Simulation summary

compound & space group & case & experiment & theory & remark & calculated band gap [eV] \\
\hline
Bi2RuFeO6 (bismuth ruthenium iron oxide) & Cm & - & - & revTPSS & - & 0.0 \\
TiMoRu3Ir3 intermetallic & P4mm & - & - & PBEsol & - & 0.0 \\
monoclinic InGaO3 & C2/m & +3% biaxial strain in the (001) plane, other dimensions held & unstrained InGaO3 (β-Ga2O3 type, C2/m): band gap 3.3 eV (approximate) & PBE & - & 1.2 \\
InAlN2 & P3m1 & - & Al0.5In0.5N (alloy, wurtzite, P63mc): optical gap 2.56 eV (film, sputtered on sapphire, degenerate n-type 10^20-10^21 cm-3, Burstein-Moss shifted) & GW (G₀W₀@PBE) & - & 1.2 \\
Al3P2As & P3m1 & - & - & LDA & - & 1.3 \\
ordered CdSe0.5Te0.5 & P-6m2 & under 4.5 GPa & - & r2SCAN & - & 0.0 \\
SnSi5 (tin silicide) & P3m1 & - & - & HSE06@PBE & - & 0.6 \\
B3 aluminum arsenide & - & - & band gap 2.16 eV (approximate) & PBE & - & 1.5 \\
ordered In0.5Ga0.5As0.5Sb0.5 & Pmm2 & under biaxial strain of +2.4% in the (100) plane, other dimensions fixed & - & PBE+D3 & - & 0.0 \\
tetragonal LLTO (Ti2LaLiO6) & - & - & - & PBEsol & - & 2.0 \\
ordered MnZr0.5Ti0.5O3 & R3 & +2.4% equibiaxial strain in (0001) & - & mBJ & not the ground state & 1.4 \\
ordered PbS0.5Se0.5 & - & two-dimensional structure, uniaxially strained in-plane by +1%, normal to a shortest lattice vector & - & LDA & - & 1.3 \\